| formula | case | method | remark | infrared intensity per cell for polarization perpendicular to the surface [km/mol] |
|---|---|---|---|---|
| amorphous SiO<sub>2</sub> with 4.1 OH/nm² | band of the O-H stretch of hydrogen-bonded OH bonded to Si (the higher in wavenumber of 2 such; one mode per cell) at the reacting site before the step O-H* + SiMe3(OEt) → O-SiMe2(OEt)* + CH4, cell area 1.5 nm² | r2SCAN+rVV10 | not checked against measurements; one small patch, and a learned potential made the glass | 12 |